We ran ωB97M-V//ωB97X-D3(BJ) on the gas-phase dissociation Zn(tBu)2⁻ → Zn(tBu)⁻ + tBu (remark: not checked against measurements; the ion is at best metastable) and found that its D(0 K) is 1.27 eV.
We ran ωB97M-V//ωB97X-D3(BJ) on the gas-phase dissociation WMe6⁺ (rearranged) → WMe5 + CH3⁺ (remark: not checked against measurements) and found that its D(0 K) is 5.38 eV.
When the gas-phase dissociation CNMe⁺ → NMe⁺ (rearranged) + C (parent molecule: methyl isocyanide) is calculated with ωB97M-V//ωB97X-D3(BJ) (remark: not checked against measurements), the D(0 K) is 4.92 eV.
When cleavage of free RuOF⁺ into RuF and O with the charge retained on the O fragment is calculated with ωB97M-V//ωB97X-D3(BJ) (remark: not checked against measurements), the D(0 K) is 9.56 eV.
We ran ωB97M-V//ωB97X-D3(BJ) on the gas-phase dissociation pyrazine⁺ → C4H3N2⁺ (SMILES [c]1cnccn1) + H (remark: not checked against measurements) and found that its D(0 K) is 3.29 eV.
We ran ωB97M-V//ωB97X-D3(BJ) on the gas-phase dissociation Ru(allyl)2(CO)2⁻ (rearranged) → Ru(allyl)2(CO)⁻ + CO (remark: not checked against measurements) and found that its D(0 K) is 0.93 eV.
We ran ωB97M-V//ωB97X-D3(BJ) on the gas-phase dissociation Ti(allyl)Cl3⁻ → Ti(allyl)Cl2⁻ + Cl (remark: not checked against measurements; a ground state's spin is unsure) and found that its D(0 K) is 4.50 eV.
When the reaction Ru(CO)4(NH3)⁺(g) → Ru(CO)4⁺(g) + NH3(g) is calculated with ωB97M-V//ωB97X-D3(BJ) (remark: not checked against measurements; far from the other functionals), the D(0 K) is 1.38 eV.